First-principles data

transition-state theory on optB88-vdW//r2SCAN+rVV10 gives MoO2Cl2 adsorbed on a full inhibitor layer of butanal (bound by butanal → C4H7O* + H*; 3.8 per nm²), less one molecule per cell, on clean TiSi2(001) with the C54 structure (surface cell area 1.57 nm²) (remark: not checked against measurements; the slab has a lower form; with estimated vibrations) a molecular desorption activation energy from the local Arrhenius slope at 400 °C of 3.06 eV, a log10 of the molecular desorption rate constant in s⁻¹ at 250 °C of -11.6, a log10 of the molecular desorption rate constant in s⁻¹ at 400 °C of -5.0 and a log10 of the molecular desorption rate constant in s⁻¹ at 550 °C of -0.9.
PBE0-D3(BJ) gives the gas-phase reaction V(NEt2)4 + NH3 → V(NH2)(NEt2)3 + HNEt2 (remark: not checked against measurements; the barrier from the reactants' complex may be much higher) a one-step activation enthalpy at 298 K relative to the separated reactants of 72.9 kJ mol⁻¹ and an activation entropy at 298 K and 1 bar for a single step, relative to separated reactants of -182 J/(mol K).
PBE0-D3(BJ)//ωB97X-D3(BJ) gives the gas-phase dissociative ionization e⁻ + AsCl2(NHMe) → AsCl(NHMe)⁺ + Cl + 2 e⁻ (remark: not checked against measurements) a thermodynamic threshold (T = 0 K) of 10.41 eV.
rev-vdW-DF2 gives BH2Br adsorbed on W(110) a d_min(B–W), adsorbate B to surface W of 2.27 angstrom, a d_min(H–W), adsorbate H to surface W of 1.97 angstrom, a d_min(Br–W), adsorbate Br to surface W of 2.69 angstrom, a largest B-H bond length inside the adsorbate of 1.29 angstrom and a B-Br bond length of the adsorbed species of 2.07 angstrom.
r2SCAN+rVV10 gives the reaction [C4H7O]* + Ru(PhEt)(Et-chd) → [C4H7O]Ru(PhEt)* + Et-chd (Ru(PhEt)(Et-chd) = (1-ethyl-1,4-cyclohexadiene)(ethylbenzene)ruthenium) at a full inhibitor layer of butanal (bound by butanal → C4H7O* + ½ H2; 3.8 per nm²), less one molecule per cell, on bare Ru(0001) (1.57 nm² cell) (remark: not checked against measurements; a spectator ligand has slipped on or left its metal) a ΔE, separated reactants → separated products of -0.10 eV.
transition-state theory on rev-vdW-DF2//r2SCAN+rVV10 (no better than guessing on published processes) gives the initial uptake of GeH4 with no inhibitor on clean Si(100)-p(2×2) with buckled dimers vs. amorphous Al2O3 with 7.2 OH/nm² (P_prec = 10 Pa) (remark: this method missed its lab check on sticking probabilities; first steps on ideal surfaces, not a film's selectivity; one patch of a glass that a learned potential made; the limits are for a further step that takes 1 s or no time; the slab has a lower form; this approach missed its lab check on selectivity; uptake on Al2O3 is rough; uptake on bare Si may be too low) a lower bound for the base-10 logarithm of the ratio of uptake rates on clean, unterminated Si versus Al2O3 at 400 °C of 6.9, a lower bound for the base-10 logarithm of the ratio of uptake rates on clean, unterminated Si versus Al2O3 at 500 °C of 5.8, a lower bound for the base-10 logarithm of the ratio of uptake rates on clean, unterminated Si versus Al2O3 at 600 °C of 4.2, a log₁₀ of the bare Si to Al2O3 uptake-rate ratio at 400 °C (upper limit) of 11.0, a log₁₀ of the bare Si to Al2O3 uptake-rate ratio at 500 °C (upper limit) of 9.6 and a log₁₀ of the bare Si to Al2O3 uptake-rate ratio at 600 °C (upper limit) of 7.8.
HSE06 predicts that an As atom (bonded to 2 Ga at 2.45 to 2.49 Å and 2 In at 2.63 to 2.64 Å; 2.9 Å into the In0.5Ga0.5As from the interface) in a stack of Al2O3 film on the In0.5Ga0.5As(110) substrate (remark: one small model of the interface; the alloy is an ordered stand-in) has a ground-state intrinsic atomic orbital (IAO) charge on the arsenic atom of -0.19 e.
r2SCAN gives the 11 O atoms (those within 4 Å of the defect) at an O vacancy (charge +2; the missing O was bonded to 3 Ga; nearest metals Ga at 1.8 Å, Ga at 2.2 Å, Ga at 2.4 Å, Ga at 2.4 Å and Ga at 3.2 Å) in amorphous form of Ga2O3 (remark: not checked against measurements; a learned potential made the glass; includes a lasting rearrangement of the glass; without the cell's charged background, about 0.2 eV higher per unit of positive charge) an initial-state contribution to the mean oxygen 1s binding-energy shift from the same atoms in the absence of the defect of 0.35 eV.
binary-encounter-Bethe (BEB) theory on Hartree-Fock orbitals with an ωB97M-V threshold predicts that gaseous Ga(SiH3)2 (name: bis(silyl)gallium) (remark: not checked against measurements) has a Maxwell-averaged electron ionisation rate coefficient ⟨σv⟩ at T_e = 2 eV of 9.4e-16 m³/s, a Maxwell-averaged electron ionisation rate coefficient ⟨σv⟩ at T_e = 3 eV of 5.2e-15 m³/s, a Maxwell-averaged electron ionisation rate coefficient ⟨σv⟩ at T_e = 5 eV of 2.6e-14 m³/s and a Maxwell-averaged electron ionisation rate coefficient ⟨σv⟩ at T_e = 10 eV of 1.1e-13 m³/s.
ωB97M-V/SMD//B3LYP-D4 predicts that the first transition state in the aqueous cleavage of the Si-Si bond of Si(OSiH3)2(SiH3)-SiH3 (a cluster model of silicon under its native oxide) by HF2⁻ (3 further explicit waters, etchant at 1 mol/L, associative path; at this point: Si-F forms) has a Wiberg bond order (WBO) of the silicon–silicon bond to the leaving group of 0.92, an IAO charge on the central Si atom of 1.08 e, a leaving Si atom charge (IAO) of 0.33 e and a Wiberg bond index (WBI) for the incipient Si–F bond of 0.18.
PBE0-D3(BJ)//ωB97X-D3(BJ) predicts that gaseous GeF4(OH2) (name: aquatetrafluorogermanium) (remark: not checked against measurements; DFT may falsely share the charge between the ion's pieces) has an adiabatic ionisation energy (cation relaxes to weakly associated fragments) of 11.74 eV.
rev-vdW-DF2 predicts that SiF adsorbed on Ir(111) has an adsorbate net charge from Bader charge analysis of 1.09 e, a change in work function due to adsorption of one adsorbate per 1.03 nm² of 0.06 eV and a highest harmonic vibrational frequency of the adsorbate of 906 cm-1.
RPBE-D3//r2SCAN+rVV10 predicts that AlMe2Cl adsorbed on bare anatase TiO2(001) (associative (non-dissociative) adsorption at 0.78 nm⁻²) (remark: not checked against measurements; the real surface's reconstruction is left out; counts from the monomer, though the vapour can be largely dimers; at best metastable, as a reacted form is lower in r2SCAN+rVV10) has a binding energy to the surface (negative if bound) of -2.31 eV.
r2SCAN + harmonic transition-state theory predicts that near-interface regular Hf–O bond, a-HfO2 on a-In2O3 (2.0 Å into the amorphous HfO2 from interface 1, total charge 0, reaction: Hf-O + H2O → Hf-OH + H-O) (remark: one path at one site in one model; the bonds that change differ from those named; may include a change elsewhere in the stack; only H's modes are counted, with one too many at the saddle; no tunnelling; not checked against measurements) has a forward kinetic isotope effect, k_H/k_D, at 125 °C of 0.9, a forward kinetic isotope effect, k_H/k_D, at 400 °C of 0.9, a ratio of reverse rate constants for H and D, k_r(H)/k_r(D), at 125 °C of 0.9 and a ratio of reverse rate constants for H and D, k_r(H)/k_r(D), at 400 °C of 0.9.
r2SCAN+rVV10 gives P21/c HfO2 with 9.38% of the cations replaced by Sr, charge-balanced by O vacancies at 4.69% site concentration (fully relaxed Hf29Sr3O61 supercell, one special quasi-random structure) a monoclinic angle β of 98.5 deg and a V/N_cation of 35.19 Å3.
r2SCAN+rVV10 predicts that the m-HfO2(-111)-supported Ta_3 cluster (bare support) (minimum-energy surface-parallel geometry) has a d_min(Ta-Ta) in the cluster of 2.42 angstrom, a nearest-neighbour distance to surface O of 2.14 angstrom, a total Bader charge of the cluster of 1.05 e, a m_s of the cluster (Hirshfeld, net) of 0.9 μB and an adhesion energy relative to the free cluster frozen in its supported geometry (positive = bound) of 7.93 eV.
PBEsol on HSE06 geometries gives interstitial Ta in β-Si3N4 (P63/m) (charge +3, spin 1, about S6 symmetry, nucleus: Si with 4 N at 1.73 to 1.75 Å, 5.77 Å from the atom with the most spin, mean of 6 alike) (remark: the isotropic part lacks core polarization) a ²⁹Si isotropic hf coupling (A_xx + A_yy + A_zz)/3 of -0.60 MHz and an anisotropic part b of the silicon-29 hyperfine interaction (where A∥ = a + 2b) of -0.10 MHz.
harmonic transition-state theory on optB88-vdW//rev-vdW-DF2 gives BHF* dissociation to BF* + H* at the (321) surface of molybdenum (remark: the same calculation in rev-vdW-DF2 missed its lab check on barriers) a log₁₀ of the forward rate constant k_f (s⁻¹) at 200 °C of 11.9, a log₁₀ of the forward rate constant k_f (s⁻¹) at 300 °C of 12.1, a log₁₀ of the forward rate constant k_f (s⁻¹) at 400 °C of 12.2 and a log10 of the reverse rate constant in s⁻¹ at 300 °C, per site at unit coverages of 7.9.
LC-ωPBE-D3(BJ)/SMD//B3LYP-D4 predicts that water-induced Si–Si bond scission in the SiHF2-SiH3 cluster model of silicon in aqueous solution (microsolvated by 3 additional waters, in pure water, associative channel) (remark: this method missed its lab check) has a Gibbs free energy of the reactant complex relative to the separated reactants at 25 °C of 19.0 kJ mol⁻¹, a free energy of TS1 with respect to the isolated reactants at 25 °C (Si–O formation with 2 H transfers) of 43.5 kJ mol⁻¹, a relative Gibbs energy of the intermediate adduct (25 °C, separated reactants taken as zero) of 21.2 kJ mol⁻¹, a Gibbs energy at 25 °C of the second activated complex (Si–Si bond scission and 3 hydrogen transfers) taking the separated reactants as zero of 96.0 kJ mol⁻¹ and a G_rel of the product complex (25 °C, reference: infinitely separated reactants) of -97.4 kJ mol⁻¹.
r2SCAN + Landauer transport predicts that the Σ9 (552)/(-1-12)[1-10] asymmetric tilt grain boundary in CsCl-type IrAl (remark: this method missed its lab check on pure metals' clean boundaries; may not be converged) has a RA of 11.5 fΩ m², a 1 − T̄ for electrons incident from the (552) grain (T̄ = mean transmission probability) of 78.2 %, a 1 − T̄ for electrons incident from the (-1-12) grain (T̄ = mean transmission probability) of 78.1 % and a G/A (Landauer) of 0.06771 ×10¹⁵ S/m².
RPBE//rev-vdW-DF2 predicts that the reaction (CH3)3CNH* → (CH3)3CN* + H* on Mo/Si-terminated tetragonal MoSi2(110) (remark: not checked against measurements) has a ΔE of reaction with adsorbates at infinite separation of -0.51 eV.
PBE0-D3(BJ)//ωB97X-D3(BJ) predicts that gaseous Te(SiMe3)F (name: fluoro(trimethylsilyl)tellurium) (remark: not checked against measurements) has a vertical ionization energy of 8.15 eV, an adiabatic ionization energy of 7.90 eV, an E(neutral) − E(anion) with both at the neutral equilibrium geometry of 0.58 eV, an adiabatic electron affinity (rearranged anion) of 1.88 eV and a VDE of the anion after isomerisation of 3.27 eV.
ωB97X-D3(BJ) gives gaseous BMe2(NH3)⁺ (singlet, cation of: amminedimethylboron) a Hirshfeld atomic charge of B of 0.31 e, a Hirshfeld charge q(CH3) of each methyl ligand of 0.06 e and a q_Hirshfeld(NH3) of 0.58 e.
RPBE//rev-vdW-DF2 gives the reaction Ti(CH3)2Cp2(g) + 7/2 [Al(N(CH3)2)3]2(g) → Al3Ti(s) + 2 Al(N(CH3)2)2(CH3)(g) + 2 AlCp(g) + 17 CH3NCH2(g) + 17/2 H2(g) (remark: this method missed its lab check, putting depositions too far uphill) a reaction energy (electronic) of 23.61 eV, a free energy of reaction, ΔG_r, at 200 °C and a partial pressure of 1 bar for each gas of 1.03 eV, a free energy of reaction, ΔG_r, at 300 °C and a partial pressure of 1 bar for each gas of -2.97 eV and a free energy of reaction, ΔG_r, at 400 °C and a partial pressure of 1 bar for each gas of -6.97 eV.
r2SCAN+rVV10 gives a full inhibitor layer of FC6H4NH2 (bound by FC6H4NH2 → C6H5NF* + H*, opening a bond of the surface) on methylated amorphous SiO2 (a model of SiOCH), with 2.8 Si-CH3 and 1.4 OH per nm² (1.45 nm² cell, 3.4 molecules per nm²) (remark: one patch of a glass that a learned potential made; the slab may have a lower form; this layer may not form) a widest pinhole diameter upon removal of the most weakly adsorbed molecule of 3.0 angstrom, a fractional surface coverage by the molecules' van der Waals spheres of 0.90, a diameter of the largest opening between the molecules of 2.2 angstrom and an average layer height above the surface, taken at the molecules' uppermost atoms of 4.5 angstrom.
r2SCAN+rVV10 gives the band of the wag of BH2 bonded to Si (one mode per cell) at the reacting site after the step BH3(g) → BH2* + H* (at the two atoms of one dimer (bare Si and bare Si)) on clean Si(001)-2×1 (2.4 nm² cell) (remark: not checked against measurements; this method's intensities are noisy on Si and Ge, and weak ones by twofold or more; the product may have lower forms) an IR intensity per cell with the field normal to the surface of 6.0 km/mol.
LC-ωPBE-D3(BJ)/SMD//B3LYP-D4 with no outer waters predicts that the aqueous conversion of [Ge(C2H3O2)(C2H4O2)(OH)3] (trigonal bipyramidal, singlet, ligand bound by 2 carboxyl O, protonated at carboxyl O) to [Ge(C2H3O2)2(OH)2] (octahedral, singlet, ligand bound by 4 carboxyl O) (balanced by liquid water; ligand, in any protonation state: acetate) (remark: not checked against measurements) has a ΔG° at 25 °C of 7.5 kJ mol⁻¹.
ωB97M-V without VV10//ωB97X-D3(BJ) predicts that gaseous TaCl5(thf) (name: pentachloro(tetrahydrofuran)tantalum) (remark: not checked against measurements) has a mean static electronic polarizability ⟨α⟩ of 24.9 Å3.
PBE0-D3(BJ)//ωB97X-D3(BJ) predicts that the gas-phase dissociative ionization e⁻ + GeMe2(OH)2 → GeMe2(OH) + OH⁺ + 2 e⁻ (remark: not checked against measurements) has a thermodynamic threshold (T = 0 K) of 17.40 eV.
ωB97X-D3(BJ) gives gaseous CBrI⁻ (doublet, anion of: bromoiodomethylene) a Hirshfeld atomic charge of C of -0.36 e, a Hirshfeld atomic charge of Br of -0.29 e, a Hirshfeld atomic charge of I of -0.35 e, a Hirshfeld spin population on the C atom of 0.82, a Hirshfeld spin population on the Br atom of 0.10 and a Hirshfeld spin population on the I atom of 0.08.
DD-PBE0 on HSE06 geometries predicts that a titanium interstitial defect in 4H-carborundum (4H polytype, charge +2, spin 1, about C3v symmetry, nucleus: Si with 4 C at 1.88 Å, 3.95 Å from the atom with the most spin, mean of 3 alike) (remark: the isotropic part lacks core polarization) has a ²⁹Si isotropic hf coupling (A_xx + A_yy + A_zz)/3 of 4.32 MHz and an anisotropic part b of the silicon-29 hyperfine interaction (where A∥ = a + 2b) of 0.18 MHz.
rev-vdW-DF2 gives an ordered monolayer of the phosphonic acid C4H11O3P (R-PO(OH)2 → RPO3H* + ½ H2, R = butyl) on bare Ag(111) surface (packing density 4.63 molecules/nm², 1 per supercell) (remark: this kind of calculation missed its lab check; such tilts were far too large) a θ_tilt of the chains (vs surface normal) of 43 deg.